Calculated properties

When Ga on As's site in Ga2Al2As2O9 [Pbam] is calculated with r2SCAN with HSE06 band edges (remark: further charges may be stable), the number of unpaired electrons (q = 0) is 0.00, the number of unpaired electrons (q = -1) is 1 and the number of unpaired electrons (q = -2) is 0.00. When a (1 1 0)-oriented surface of E-Mg$_3$Cr$_2$Al$_{18}$ (terminated by half a plane of MgCr over 2 Al) is calculated with r2SCAN meta-GGA, the electron work function is 4.09 eV. We ran r2SCAN+rVV10 with HSE06 band edges on a selenium vacancy in orthorhombic ordered CdSe$_{0.75}$S$_{0.25}$ [Pmn2$_1$] (at (0, 0.16, 0.62) on Wyckoff site 2a, growth optimized to form this defect) (remark: further charges may be stable) and found that its formation energy with the Fermi level at midgap is 1.21 eV. We ran r2SCAN meta-GGA on a (0 0 1)-oriented surface of orthorhombic YNiAl$_3$ [Pnma] (terminated by Y over Al) and found that its tensile surface stress τ averaged over in-plane directions is 0.7 N/m. We ran r2SCAN+U on a (1 1 0)-oriented surface of triclinic Na$_4$CoO$_4$ [P$\bar{1}$] (terminated by Na over O) and found that its sphere-integrated magnetic moment of the topmost oxygen atoms is 0.40 Bohr magnetons and its sphere-integrated magnetic moment of the topmost cobalt atoms is 2.97 Bohr magnetons. When Zn on Ga's site in spinel ZnGa2O4 [Fd-3m] (in the growth that favours it most) is calculated with r2SCAN with HSE06 band edges (remark: further charges may be stable), the defect formation energy ΔH$_D$,q (q = 0, E$_F$ = E$_V$) is 1.41 eV and the defect formation energy ΔH$_D$,q (q = -1, E$_F$ = E$_V$) is 3.12 eV. When a (1 0 1)-oriented surface of tetragonal SrCu$_2$(BO$_3$)$_2$ [I4/mcm] (terminated by O over Cu, from the bulk band edges) is calculated with r2SCAN meta-GGA, the E$_{vac}$ − E$_{CBM}$ is 3.65 eV. When a (1 1 0)-oriented surface of monoclinic NaMoSbO$_5$ [P2$_1$/c] (terminated by Na over O) is calculated with r2SCAN meta-GGA, the occupied surface-state level above the bulk VBM is 0.29 eV and the tensile surface stress τ averaged over in-plane directions is 0.0 N/m.